compound	symmetry	case	method	remark	result	measured
Ba1 Ca1 Sn1 Zn1	F-43m, #216	-	r2SCAN	-	average volume per atom 32 Å^3/atom	-
1T-hafnium disulphide	P-3m1, #164	+3.6% uniaxial strain along [1-100], other dimensions held	MS0	-	calculated band gap Eg 1.4 eV	unstrained HfS2 (P-3m1): band gap 1.96 eV
Mg3 Se1 Te2	I-4m2, #119	-	PBEsol	-	crystallographic density Dx 3.657 g/cm3; average nearest-neighbor distance ⟨dNN⟩ 2.690 angstrom; unit-cell parameter a 4.449 angstrom; c-axis length 18.68 angstrom; average of the 4 shortest interatomic distances from the Mg site 2.717 angstrom	-
Cl4 Na1 O1 Ta1	C2, #5	-	r²SCAN+D3(BJ)	-	average volume per atom 22 Å^3/atom	-
C2 Ta1 V1 W2	Cm, #8	-	MS-PBEl	-	formation energy -0.2 eV atom⁻¹	-
Mg1 O2 Zn1	I4_1/amd, #141	at 7.5 GPa	r2SCAN	-	unit-cell parameter a 4.176 angstrom; c-axis length 8.402 angstrom; crystallographic density Dx 5.517 g/cm3; average nearest-neighbor distance ⟨dNN⟩ 2.067 angstrom; distance from magnesium to the closest atom in its first coordination shell 2.060 angstrom; longest center-to-vertex distance in the Mg coordination polyhedron 2.088 angstrom	-
Mg1 Se4 Zn3	P3m1, #156	-	evGW0@r²SCAN	-	calculated band gap Eg 3.0 eV	-
Cu7 Te1	Fm-3m, #225	-	WC	-	calculated band gap Eg 0.0 eV	-
In1 S3 Sb1	Pnma, #62	-	PBEsol	-	average volume per atom 23 Å^3/atom	-
Ge5Si3	P-43m	-	GFN1-xTB (tight binding)	without LO-TO splitting	highest-frequency Γ mode without LO–TO splitting 327 cm⁻¹	-
HfFeIrZn	F-43m	-	PBEsol	without LO-TO splitting	highest-frequency Γ mode without LO–TO splitting 202 cm⁻¹	-
Ca4 Fe1	Pm-3m, #221	on the lattice of Ca4Pt	r2SCAN	-	average nearest-neighbor distance ⟨dNN⟩ 3.064 angstrom; average of the 6 shortest interatomic distances from the Fe site 2.830 angstrom	-
Y3PdGa2	P4/mmm	-	LDA	-	N(E) within ~0.2 eV of EF 0.497 states/eV per atom	-
La2 Pd1 Zn2	C2/m, #12	-	PBEsol	-	N(E) within ~0.4 eV of EF 0.697 states/eV per atom; highest Γ-point phonon frequency of the simulation cell 254.1 cm⁻¹	-
Ag2 Au4 Y1	I4/mmm, #139	-	PBEsol	-	intrinsic resistivity at 300 K 23 μΩ-cm	-
Ga2 Hg1 S2 Se2	C2, #5	-	PBEsol	-	B0 39 GPa	-